orthorhombic potassium sulfocyanide
functional: DFT-HSE06
calculated minimum direct band gap: 5.40 eV
density ρ: 1.84 g/cm³
formation energy with respect to competing phases: 86 meV atom⁻¹
expt.: density = 1.886 g/cm³ (printed as relative density)

Ba5OS4 (R-3m)
functional: DFT-r2SCAN
calculated minimum direct band gap: 2.61 eV

BiGeTe3 (R-3)
functional: DFT-HSE06
calculated minimum direct band gap: 0.83 eV
calculated E_g (with SOC): 0.16 eV

ZnGeAsP (I212121)
functional: DFT-HSE06
calculated minimum direct band gap: 1.68 eV

spinel CdRh2O4
functional: DFT-HSE06
calculated minimum direct band gap: 2.75 eV
calculated E_g (with SOC): 2.76 eV

Rb2GeTeO6 (R3)
functional: r²SCAN+rVV10
calculated minimum direct band gap: 3.72 eV

FeTeSe (P213)
functional: DFT-HSE06
calculated minimum direct band gap: 0.29 eV

LaY3Sc4O12 (Pm)
functional: DFT-HSE06
calculated minimum direct band gap: 6.19 eV
density ρ: 5.17 g/cm³
formation energy with respect to competing phases: 31 meV atom⁻¹